Simulation summary

formula; symmetry; case; theory; remark; result
reaction Rh(acac)(CO)2* → Rh(acac)(CO)* + CO* on Rh(211) precovered with 1.7 acac per nm²; -; 1.78 nm² cell, acac: acetylacetonate; optB88-vdW//rev-vdW-DF2; "the same calculation in rev-vdW-DF2 missed its lab check on clean surfaces' barriers; any barrier to entering the layer is left out"; ETS − E(gas-phase reactant) -2.71 eV
bromine-doped 2H-WSe2 (P63/mmc) at a doping level of 3.2×10²⁰ atoms/cm³ (1% Se-site substitution); -; non-SOC calculation, bulk layered phase, ordered array of charge-neutral dopants, undoped lattice constants from r2SCAN+rVV10; LAK on r2SCAN+rVV10 geometries; the same calculation in HSE06 missed its lab check; "rigid-band electron optical effective mass of the undoped host at equal carrier density 0.542 m0; ħω_p (unscreened, undoped host in the RBA, equal electron density) 0.906 eV"
monoclinic ZrO2; P21/c; C on O's site next to C on O's site, charge -1, spin 1/2, on the O site with 4 Zr at a mean 2.21 Å and the O site with 3 Zr at a mean 2.09 Å, about C1 symmetry, nucleus: C with 1 C at 1.44 Å and 4 Zr at 2.14 to 2.41 Å, part of the defect, 1.44 Å from the atom with the most spin; HSE; this charge is never the stable one; "principal ¹³C hyperfine coupling constant of smallest magnitude -19.9 MHz; intermediate-magnitude principal value of the ¹³C hyperfine tensor -21.2 MHz; principal ¹³C hyperfine coupling constant of largest magnitude 25.0 MHz; core-polarization correction to the ¹³C Fermi-contact hyperfine coupling -16.1 MHz"
Cu; Fm-3m, cubic; random distribution of Co on the Cu sublattice, concentration of 12.0 per 100 lattice sites, magnetic moments initialized parallel; GGA-PBEsol; from only two cells; "rms displacement u_rms of atoms from their lattice sites 0.03 Å; largest principal strain against the equal-volume perfect lattice in any cell, good to 2 points 0.2 %"
reaction Ru(cymene)(chd)* → Ru(chd)* + cymene* on Ru(10-15); -; chd: 1,3-cyclohexadiene, cymene: p-cymene; rev-vdW-DF2; "this method missed its lab check; an adsorbate's ring lies on the surface, and has nearly left its metal; the barrier may be too low, as DFT didn't follow the whole path"; forward activation barrier from the adsorbed reactant 0.66 eV
F-43m InSb containing 4.5×10²⁰ cm⁻³ of Se_Sb defects (3.12% of Sb sites); -; periodically arranged neutral impurities, cell dimensions from r2SCAN+rVV10 for the undoped crystal, no spin-orbit interaction; TASK on r2SCAN geometries; "the same calculation in HSE06 missed its lab check; the Fermi level is uncertain; the sampled k-points may miss some valleys"; "Fermi level with the valence band maximum set to zero 1.363 eV; increase in the optical gap ΔEg,opt 1.055 eV"
interstitial H near the interfaces of HfO2 over SiO2 on Si(001); -; a-SiO2, 2.8 Å from interface 3, the 2nd SiO2/HfO2 interface, 1 O neighbours for q = +1, 1 Si neighbours for q = -1; r²SCAN; "one site in one model; its depth differs with its charge; the same calculation in HSE06 missed its lab check"; E(+1/-1) − EV, with EV of Si 0.49 eV
wurtzite GaN; P63mc; S on N's site next to a vacancy of Ga, net spin 3 μB at charge +1 and 2 μB at charge 0, in a metastable form at charge 0; HSE06 + one-dimensional multiphonon theory; "the spin is unsure; the carrier changes its orbital on the way; from an extrapolated curve; other routes probably dominate; such values missed their lab check badly, and real capture can be far faster"; "direct multiphonon electron capture cross-section at room temperature, charge state +1 1.7e-23 cm²; direct multiphonon electron capture cross-section at 150 K, charge state +1 3.2e-24 cm²; direct multiphonon electron capture cross-section at 450 K, charge state +1 1.4e-22 cm²; direct multiphonon electron capture coefficient at room temperature for the defect in charge state +1 4.5e-16 cm³/s; thermal activation energy of σn near 300 K, electron capture at q = +1 0.11 eV"
β-Ga2O3; C2/m, monoclinic; point defect Ti_Ga, Ga site type: 6 × O at mean 2.00 Å, spin polarization 0 μB at q = +1 and 1 μB at q = 0; HISS; "the host also self-traps holes; such values missed their lab check"; emission linewidth at 0 K for hole capture by the 0 charge state 0.61 eV
hydroxylated monoclinic HfO2(-111), with 2.3 terminal OH and 2.3 bridging OH per nm²; -; reaction O-H* + GeBr4 → O-GeBr3* + HBr (first ligand exchange), 1.31 nm² cell; RPBE//r2SCAN+rVV10; "r2SCAN+rVV10 missed its lab check on barriers; other bonds change too"; "Ea from an intermediate 0.57 eV; energy of the transition state with respect to the infinitely separated reactants 0.81 eV; Eb,rev from an intermediate state 0.64 eV; overall ΔE‡ including the desorption step (greatest rise from any state to any that follows it) 0.81 eV"
P21/c HfO2 with 18.8% of the cations replaced by Pr, charge-balanced by O vacancies at 4.69% site concentration; -; no applied stress, one SQS realization with cell contents Hf26Pr6O61; r2SCAN+rVV10; -; "average Born effective charge of Pr 4.13 e; average Born effective charge of Hf 5.02 e; average Born effective charge of O -2.55 e"
wurtzite AlN; -; Li_Al-Ti_Al pair, q = 0, S = 1/2, approximate Cs symmetry; PBEsol on HSE06 geometries; -; "total spin-up minus spin-down population of the Al atoms 0.02 electrons; total spin-up minus spin-down population of the Li atoms 0.02 electrons; total spin-up minus spin-down population of the N atoms 0.95 electrons; total spin-up minus spin-down population of the Ti atoms 0.00 electrons"
ordered Hf0.5Zr0.5O2; Pc, monoclinic; point defect Y_Zr, polar orthorhombic phase, Hf and Zr in alternate (001) planes, charge 0, spin 1/2, about C1 symmetry, nucleus: O with 2 Hf at 2.11 to 2.16 Å, 1 Y at 2.38 Å and 1 O at 2.39 Å, with the most spin; PBEsol on HSE06 geometries; a lower, rearranged state exists; "Fermi contact hyperfine coupling a_iso of ¹⁷O -24.4 MHz; ¹⁷O anisotropic hfi parameter (A∥ − a)/2 -69.7 MHz; ¹⁷O quadrupole coupling constant -6.94 MHz; N↑ − N↓ in the atom's Voronoi cell 0.460 electrons"
reaction Ni(CH2CHCH2)Cp(g) + 16 H2O(g) → Ni(s) + 8 CO2(g) + 21 H2(g); -; -; optB88-vdW//rev-vdW-DF2; this method missed its lab check, putting depositions too far uphill; "reaction energy (electronic) 5.17 eV; ΔG at 200 °C with each gas at 1 bar -4.34 eV; ΔG at 300 °C with each gas at 1 bar -5.57 eV; ΔG at 400 °C with each gas at 1 bar -6.85 eV"
amorphous ZrO2 on amorphous Al2O3; -; "Zr atom (bonded to 6 O at 2.04 to 2.24 Å; 3.6 Å from the defect's centre; 3.6 Å into the amorphous ZrO2 from the interface) at an O vacancy (charge 0; 4.2 Å into the amorphous ZrO2 from the interface) in a stack"; r2SCAN ΔSCF on HSE06 geometries; "atoms' shifts narrowly missed their lab check; one small model of the interface; includes a wider rearrangement of the stack"; Zr 3d chemical shift relative to the same atom in the absence of the defect -0.68 eV
aq. H2O2 oxidation of Ge(OH)F2-SiH3 (Ge-Si bond, SiGe cluster model); -; stepwise oxidation mechanism, 3 additional explicit waters, etchant concentration 1 mol/L; ωB97M-V/C-PCM//B3LYP-D4; this method missed its lab check; "Gibbs energy change ΔG for forming the prereaction complex from the separated reactants at 25 °C 12.6 kJ mol⁻¹; Gibbs energy of the first intermediate relative to the separated reactants (with the bond broken and nothing in its place, 25 °C) -30.7 kJ/mol; ΔG(INT2) vs. separated reactants (bond broken, site left vacant, 25 °C) -46.8 kJ mol⁻¹; Gibbs energy of the third transition state relative to the separated reactants (Si-O forms, Si-O breaks and 2 H transfers, 25 °C) 24.0 kJ/mol; ΔG(INT3) vs. separated reactants, bond cleaved with no group replacing it, T = 25 °C -32.5 kJ mol⁻¹; free energy of TS4 (2 hydrogen transfers) relative to the isolated reactants at 25 °C -26.5 kJ mol⁻¹"